Computed values

DFT (LDA) run on tetragonal hafnium zirconium titanium oxide Hf2ZrTiO8 (space group #111) (remark: doubtful: it includes the strain energy of another functional's geometry) finished: ΔH_f = -3.80 eV atom⁻¹
DFT-r2SCAN run on hexagonal CSi5 (space group #187), +0.5% (0001) biaxial strain finished: cell parameter a = 3.594 Å, unit-cell edge length c = 18.04 Å, crystallographic density D_x = 2.508 g cm⁻³, average distance from each atom to its closest neighbor = 2.135 Å, min. Si–1NN distance = 1.927 Å, distance from silicon to the furthest atom in its first coordination sphere = 2.354 Å
PET-OMAD-S (machine-learned potential) run on B33 ZrNi (space group #63), -0.8% (001) biaxial strain finished: strain energy per atom = 0.882 meV per atom, mean in-plane normal stress in the tension-positive convention = -1.056 GPa
Stillinger-Weber (force field) run on orthorhombic Cd7HgSe6Te2 (space group #38) finished: lowest optical-branch frequency at the BZ center (negative for an imaginary mode) = 53.14 cm^-1